First-principles data

LAK + Landauer transport predicts that N impurity at the hcp Ru (10-13)[1-210] symmetric tilt GB (interstitial site, solute coverage 1.5 atoms/nm²) (remark: the same calculation in r2SCAN missed its lab check on pure metals' clean boundaries; may not be converged) has a solute-induced increase in specific grain boundary resistance of 0.043 fΩ m², a specific resistance of 0.362 fΩ m², a mean electron reflection probability of 39.0 % and a Landauer G/A of 1.080 ×10¹⁵ S/m².
LAK on r2SCAN geometries gives an O atom (bonded to 1 In, 2 Ga and 1 Zn; to 1 In and 2 Ga without the defect; 2.86 Å from the defect) at interstitial H (charge -1; as H on metal; nearest metals Ga at 1.5 Å, Ga at 3.2 Å and In at 4.0 Å) in amorphous InGaZnO4 of low density (4.75 g/cm³) (remark: such values missed their lab check; a learned potential made the glass; usually not the lowest form at this charge) a C_Q(¹⁷O) of 1.68 MHz.
transition-state theory on r2SCAN+rVV10 gives the reaction O-H* + MoO2Cl2 → O-MoO2Cl* + HCl at a full inhibitor layer of benzotriazole (bound by benzotriazole + OH* → C6H4N3* + H2O; 2.1 per nm²), less one molecule per cell, on amorphous SiO2 with 4.1 OH per nm² (1.45 nm² cell, gas at 10 Pa) (remark: not checked against measurements; one patch of a glass that a learned potential made; the reference layer relaxed to a lower form; the slab has a lower form; with estimated vibrations) an Arrhenius activation energy of the surface reaction starting from the adsorbed state at 400 °C of 1.08 eV, a log10(ν / s⁻¹) of the reaction out of the adsorbed state at 400 °C of 13.2, a log10 of the rate constant from the adsorbed state in s⁻¹ at 400 °C of 5.1, a log10(k_rev/s⁻¹) at 400 °C of 10.8, an Arrhenius activation energy for desorption of the gaseous product at 400 °C of 0.33 eV and a log₁₀ of the Arrhenius prefactor for desorption of the gaseous reaction product, in s⁻¹, at 400 °C of 15.2.
r2SCAN gives the Ge-N pair (Ge_Si–N_i) in diamond cubic silicon (charge -1, C1 symmetry, atom: the defect's N, with 2 Si as neighbours) an Einstein frequency along the stiffest axis (all other atoms fixed) of 1099 cm⁻¹, a second-highest vibrational wavenumber from the single-atom partial Hessian (all other atoms frozen) of 354 cm⁻¹ and an Einstein-oscillator wavenumber ν̃_E for one atom vibrating along its axis of smallest force constant in an otherwise rigid lattice of 120 cm⁻¹.
r2SCAN+rVV10//rev-vdW-DF2 gives the Mo(110) surface reaction step MoBr4(s) + AlH2(s) → AlH2Br(s) + MoBr3(s), with (s) denoting an adsorbed surface species (remark: the same calculation in rev-vdW-DF2 missed its lab check; the barrier may be far too high, as the path may not begin at the reactant's lowest pose; only an estimate, as no saddle converged; a reactant or product has no intact minimum) an Ea relative to separately adsorbed reactants of 0.38 eV.